{"compound": "decomposition of adsorbed SiFN(CH3)2 to adsorbed N(CH3)2 and adsorbed SiF on Co/Si-terminated CoSi2(110)", "method": "rev-vdW-DF2", "N-Si bond length in the transition state (breaking bond) [Å]": 2.78, "ν_imag of the transition state (magnitude, slab frozen) [cm-1]": 66, "net Bader charge of the adsorbate at the transition state [e]": -0.56, "ZPVE correction to the forward barrier height [eV]": -0.06}
{"compound": "the reaction cyclo[C(CH3)N(CH3)SiHN(CH3)]* → SiHN(C(CH3)(NCH3))(CH3)* on Ni(111)", "method": "rev-vdW-DF2", "remark": "a lower path, on which other bonds change too, may exist", "N-Si bond length in the transition state (breaking bond) [Å]": 2.13, "ν_imag of the transition state (magnitude, slab frozen) [cm-1]": 174, "net Bader charge of the adsorbate at the transition state [e]": 0.17, "ZPVE correction to the forward barrier height [eV]": -0.02}